{"formula": "KBiP₂S₇", "sg": "#14", "xc": "HSE06", "theoretical Eg^dir [eV]": 3.27, "theoretical Eg^SOC [eV]": 2.51, "theoretical SOC-corrected minimum direct gap [eV]": 2.55}
{"formula": "CsRb₂AlBi₂", "sg": "#72", "xc": "HSE06", "theoretical Eg^dir [eV]": 0.58, "theoretical Eg^SOC [eV]": 0.29, "theoretical SOC-corrected minimum direct gap [eV]": 0.29}
{"formula": "PbSc₂S₄", "sg": "#62", "xc": "HSE06", "theoretical Eg^dir [eV]": 2.61, "theoretical Eg^SOC [eV]": 2.19, "theoretical SOC-corrected minimum direct gap [eV]": 2.56}
{"formula": "RbGdMgTe₃", "sg": "#63", "xc": "HSE06", "theoretical Eg^dir [eV]": 2.47, "theoretical Eg^SOC [eV]": 2.03}
{"formula": "Na₂BeCl₄ (sodium tetrachloroberyllate)", "sg": "#62", "xc": "r2SCAN", "theoretical Eg^dir [eV]": 6.35}
{"formula": "C₁₂H₈Cl₂N₂O₄S", "sg": "#2", "xc": "HSE06", "theoretical Eg^dir [eV]": 3.21, "theoretical Eg^SOC [eV]": 3.18}
{"formula": "TlNpVBr6", "sg": "P-31c", "xc": "HSE06", "theoretical Eg^dir [eV]": 3.68}
{"formula": "CsUTaO6", "sg": "Imma", "xc": "HSE06", "theoretical Eg^dir [eV]": 3.60, "theoretical Eg^SOC [eV]": 3.17, "theoretical SOC-corrected minimum direct gap [eV]": 3.21}